Computed values

Within PBEsol on r2SCAN+rVV10 geometries, a shorted capacitor of polar (Pca21) ZrO2 (001) between W(110) electrodes (8 cation planes thick, bcc W strained to fit the film, abrupt single-domain model, polarization counted from cubic fluorite, with 1 O added for each outermost cation at its top interface, polarized away from the top interface) (remark: not checked against measurements) is found to have an Ez in the film (+z along the out-of-plane polarization) of 0.3 MV/cm.

Within TASK on r2SCAN+rVV10 geometries, a shorted parallel-plate capacitor made of (0001)-oriented WZ Al0.86B0.14N and (111)-oriented, nitrogen-terminated NbN electrodes (single-domain film of 8 cation layers, zigzag-chain ordering of the minority cation, NaCl-type NbN coherently strained to the film) (remark: not checked against measurements; an electrode reconstructed; an interface reacted) is found to have an Ez in the film (+z along the out-of-plane polarization) of -5.4 MV/cm.

Within r2SCAN+rVV10, the Mo(110)/wz-Al0.67Sc0.33N(0001)/Mo(110) heterostructure under short-circuit conditions (8 cation planes thick, ordered alloy with zigzag chains of the rarer cation, bcc Mo strained to fit the film, abrupt single-domain model, with 1/3 N added for each outermost cation at its top interface, polarized toward the top interface) (remark: not checked against measurements) is found to have an Ez in the film (+z along the out-of-plane polarization) of 3.0 MV/cm.

a shorted capacitor of polar (Pca21) Hf0.5Zr0.5O2 (001) on Ti-ended TiN(111) and under Ta-ended TaN(111) (8 cation planes thick, ordered alloy, rock-salt TiN and rock-salt TaN strained to fit the film, abrupt single-domain model, polarization counted from cubic fluorite, polarized toward the top interface) was studied in RPBE on r2SCAN+rVV10 geometries (remark: not checked against measurements), where its Ez in the film (+z along the out-of-plane polarization) equals 4.3 MV/cm.

Within TASK on r2SCAN+rVV10 geometries, a Hf0.5Zr0.5O2(001) thin-film capacitor (monoclinic P21/c phase, Ir(110) electrodes, short-circuited) (8 cation planes thick, ordered alloy, clamped to the polar phase's lattice, twofold axis a along the polar phase's long axis, fcc Ir strained to fit the film, abrupt single-domain model) (remark: not checked against measurements) is found to have an out-of-plane electric field strength in the film of 0.0 MV/cm.

Within PBEsol on r2SCAN+rVV10 geometries, a polar o-phase (Pca21) Hf0.5Zr0.5O2 (001) layer between two grounded Si-terminated CoSi2 (001) contacts (8 cation planes thick, ordered alloy, fluorite-type CoSi2 strained to fit the film, abrupt single-domain model, polarization counted from cubic fluorite, with 1/2 F added for each outermost cation at its top interface, polarized away from the top interface) (remark: not checked against measurements; the electrode is strained by up to 5.1%; an electrode reconstructed) is found to have an Ez in the film (+z along the out-of-plane polarization) of 0.3 MV/cm.

a ferroelectric Pca2_1 HfO2(001) film sandwiched between N-terminated TiN(111) electrodes under short-circuit conditions (tFE = 8 cation layers, B1-TiN strained to the FE lattice, abrupt monodomain model, P vs. cubic fluorite) was studied in PBEsol on r2SCAN+rVV10 geometries (remark: not checked against measurements; an electrode reconstructed), where its Ez in the film (+z along the out-of-plane polarization) equals 10.2 MV/cm.

Within r2SCAN+rVV10, a slab of hexagonal wurtzite Zn0.67Mg0.33O(0001) in contact on both sides with the (0001) surface of short-circuited rhenium electrodes (thickness: 8 cation planes, alloy ordering: zigzag chains of the minority cation, electrodes: hcp Re strained to the film, domain state: single) (remark: not checked against measurements; an interface reacted; a band edge is near the Fermi level in r2SCAN+rVV10, so carriers may spill into the film) is found to have an Ez in the film (+z along the out-of-plane polarization) of 4.9 MV/cm.

a shorted metal-ferroelectric-metal structure of Pca2_1 Hf0.5Zr0.5O2(001) with Mo(110) as top and bottom electrodes (8 cation planes thick, ordered alloy, bcc Mo strained to fit the film, abrupt single-domain model, polarization counted from cubic fluorite, with 1/2 O added and 1/2 H added for each outermost cation at its top interface, polarized toward the top interface) was studied in RPBE on r2SCAN+rVV10 geometries (remark: not checked against measurements), where its Ez in the film (+z along the out-of-plane polarization) equals -0.2 MV/cm.

a ferroelectric Pca2_1 Hf0.5Zr0.5O2(001) film sandwiched between Ti-terminated TiN(111) electrodes under short-circuit conditions (8-cation-plane film, ordered alloy, TiN (rock salt) strained in-plane to the film, abrupt interfaces, single domain, P referenced to cubic fluorite, Nb replacing the metal in the electrode's interfacial plane at the top interface, P pointing away from the top interface) was studied in PBEsol on r2SCAN+rVV10 geometries (remark: not checked against measurements; the film became distorted at an interface), where its Ez in the film (+z along the out-of-plane polarization) equals -2.9 MV/cm.

Within PBEsol on r2SCAN+rVV10 geometries, a shorted capacitor of wurtzite Al0.86Sc0.14N (0001) between Ni(111) electrodes (8 cation planes thick, ordered alloy with zigzag chains of the rarer cation, fcc Ni strained to fit the film, abrupt single-domain model) (remark: not checked against measurements) is found to have an Ez in the film (+z along the out-of-plane polarization) of 1.4 MV/cm.

a ferroelectric Pca2_1 ZrO2(001) film sandwiched between Ti-terminated TiN(111) electrodes under short-circuit conditions (8 cation planes thick, rock-salt TiN strained to fit the film, abrupt single-domain model, polarization counted from cubic fluorite, with 1/2 N added for each outermost cation at its top interface, polarized toward the top interface) was studied in TASK on r2SCAN+rVV10 geometries (remark: not checked against measurements), where its Ez in the film (+z along the out-of-plane polarization) equals -2.5 MV/cm.

a shorted parallel-plate capacitor made of (0001)-oriented WZ GaN and (111)-oriented, vanadium-terminated VN electrodes (monodomain film 8 cation layers thick, rock-salt-type VN strained into registry with it) was studied in RPBE on r2SCAN+rVV10 geometries (remark: not checked against measurements; an interface reacted; carriers spilled into the film in r2SCAN+rVV10, so barriers and fields reflect a pinned band edge, not the interface), where its Ez in the film (+z along the out-of-plane polarization) equals 11.2 MV/cm.

Within LDA on r2SCAN+rVV10 geometries, a shorted MFM capacitor with a Pca21 ZrO2(001) ferroelectric layer and SrVO3(001) electrodes (VO2 termination) (film 8 cation planes thick, SrVO3 (cubic perovskite) strained to fit the film, abrupt monodomain interfaces, cubic-fluorite reference for polarization) (remark: not checked against measurements; the electrode is strained by up to 6.3%; an electrode reconstructed; sensitive to spin) is found to have an Ez in the film (+z along the out-of-plane polarization) of 7.8 MV/cm.

Within RPBE on r2SCAN+rVV10 geometries, a shorted capacitor of tetragonal (P4mm) BaTiO3 (001) between Pt(001) electrodes (17 cation planes thick, ending in TiO2, fcc Pt strained to fit the film, abrupt single-domain model, with Al in place of all the outermost cations at its top interface, polarized toward the top interface) (remark: not checked against measurements; carriers spilled into the film in r2SCAN+rVV10, so barriers and fields reflect a pinned band edge, not the interface) is found to have an Ez in the film (+z along the out-of-plane polarization) of -1.6 MV/cm.

a shorted parallel-plate capacitor made of (0001)-oriented WZ Zn0.67Mg0.33O and (111)-oriented, nitrogen-terminated VN electrodes (tFE = 8 cation layers, ordered alloy (minority-cation zigzag chains), B1-VN strained to match the FE, single domain, abrupt electrode/FE interfaces) was studied in r2SCAN+rVV10 (remark: not checked against measurements; an electrode reconstructed), where its Ez in the film (+z along the out-of-plane polarization) equals 2.7 MV/cm.

the Ir(001)/BaTiO3(001)/SrRuO3(001) capacitor, listed top to bottom, with SrO-ended SrRuO3 and tetragonal P4mm BaTiO3, in short circuit (film 17 cation planes thick, TiO2-terminated, cubic perovskite SrRuO3 and fcc Ir both strained to fit the film, abrupt interfaces and a single domain, polarized downward, reached by spontaneous polarization reversal from up) was studied in RPBE on r2SCAN+rVV10 geometries (remark: not checked against measurements; sensitive to spin; a band edge is near the Fermi level in r2SCAN+rVV10, so carriers may spill into the film), where its Ez in the film (+z along the out-of-plane polarization) equals -0.9 MV/cm.

a shorted capacitor of wurtzite AlN (0001) between TiC(110) electrodes (8 cation planes thick, rock-salt TiC strained to fit the film, single domain) was studied in LDA on r2SCAN+rVV10 geometries (remark: not checked against measurements; an electrode reconstructed; an interface reacted), where its Ez in the film (+z along the out-of-plane polarization) equals -2.4 MV/cm.

a shorted capacitor of polar (Pca21) Hf0.5Zr0.5O2 (001) between N-ended NbN(111) electrodes (8 cation planes thick, ordered alloy, rock-salt NbN strained to fit the film, abrupt single-domain model, polarization counted from cubic fluorite) was studied in TASK on r2SCAN+rVV10 geometries (remark: not checked against measurements; an electrode reconstructed), where its Ez in the film (+z along the out-of-plane polarization) equals 11.0 MV/cm.

the Pt(111)/wz-Al0.67Sc0.33N(0001)/Pt(111) heterostructure under short-circuit conditions (8 cation planes, ordered alloy with zigzag minority-cation chains, fcc Pt in-plane strained to the film, abrupt interfaces and one domain, metal atoms of the top electrode's first plane replaced by Ta, polarization pointing out of the film at the top interface) was studied in RPBE on r2SCAN+rVV10 geometries (remark: not checked against measurements; an electrode reconstructed), where its Ez in the film (+z along the out-of-plane polarization) equals -0.2 MV/cm.

Within r2SCAN+rVV10, a shorted parallel-plate capacitor made of (0001)-oriented WZ Al0.86B0.14N and (111)-oriented, titanium-terminated TiN electrodes (single-domain film of 8 cation layers, zigzag-chain ordering of the minority cation, NaCl-type TiN coherently strained to the film) (remark: not checked against measurements; an interface reacted) is found to have an Ez in the film (+z along the out-of-plane polarization) of 2.9 MV/cm.

a shorted metal-ferroelectric-metal structure of Pca2_1 Hf0.5Zr0.5O2(001) with W(110) as top and bottom electrodes (8-cation-layer ordered-alloy film, bcc-W electrodes strained to the film lattice, monodomain, sharp interfaces, P relative to cubic fluorite, topmost cation layer fully substituted with Sc, 1/2 O vacancies at the top interface per cation in that layer, P pointing toward the top electrode) was studied in RPBE on r2SCAN+rVV10 geometries (remark: not checked against measurements; the film became distorted at an interface), where its Ez in the film (+z along the out-of-plane polarization) equals -3.0 MV/cm.

a shorted metal-ferroelectric-metal structure of Pca2_1 Hf0.5Zr0.5O2(111) with Ru(0001) as top and bottom electrodes (6 cation planes thick, ordered alloy, hcp Ru strained to fit the film, abrupt single-domain model, polarization counted from cubic fluorite, with In in place of all the outermost cations and 1/2 O removed for each outermost cation at its top interface, polarized away from the top interface) was studied in LDA on r2SCAN+rVV10 geometries (remark: not checked against measurements), where its Ez in the film (+z along the out-of-plane polarization) equals -4.5 MV/cm.

Within RPBE on r2SCAN+rVV10 geometries, a shorted capacitor of wurtzite Al0.67Sc0.33N (0001) on Mo(110) and under Ti-ended TiN(111) (8 cation planes thick, ordered alloy with zigzag chains of the rarer cation, bcc Mo and rock-salt TiN strained to fit the film, abrupt single-domain model, polarized away from the top interface) (remark: not checked against measurements; the top electrode is strained by up to 5.6%) is found to have an Ez in the film (+z along the out-of-plane polarization) of 4.1 MV/cm.